Calculated properties

clean GaSb(110), neutral S atom on Sb's site, 1.58 nm² cell by HSE06-D3(BJ)//r²SCAN+rVV10 (remark: r2SCAN+rVV10 missed its lab check; may include the trapping of the dopant's carrier) → surface segregation energy from the 6th atomic layer, negative if favorable -1.09 eV, segregation energy from the 6th to the 2nd atomic layer, negative if favorable -0.48 eV, E$_{seg}$(6→4), negative = favourable -0.18 eV